Calculated properties

Formula & Symmetry & Method & Result \\
\hline
rhombohedral K3Ce3ThSe8 & R-3m, No. 166 & r²SCAN+rVV10 & number of 5f electrons per thorium atom in filled states 0.6; occupied Th 5f band center relative to the valence band maximum -2.07 eV; number of 4p electrons per selenium atom in filled states 4.7; occupied Se 4p band center relative to the valence band maximum -2.64 eV \\
orthorhombic Cu4In3Sn & Pmm2, No. 25 & r2SCAN & number of 5s electrons per tin atom in filled states 1.6; occupied Sn 5s band center relative to the Fermi level -7.01 eV; number of 5p electrons per tin atom in filled states 2.8; occupied Sn 5p band center relative to the Fermi level -3.55 eV \\
monoclinic C18H14F6N2 & P21/c, No. 14 & r²SCAN+rVV10 & number of 2p electrons per fluorine atom in filled states 5.1; occupied F 2p band center relative to the valence band maximum -6.08 eV \\
tetragonal Pd15AuSn4 & P4/mmm, No. 123 & r2SCAN & number of 4d electrons per palladium atom in filled states 9.4; occupied Pd 4d band center relative to the Fermi level -2.62 eV; number of 5d electrons per gold atom in filled states 9.7; occupied Au 5d band center relative to the Fermi level -4.04 eV; number of 5s electrons per tin atom in filled states 1.4; occupied Sn 5s band center relative to the Fermi level -7.71 eV \\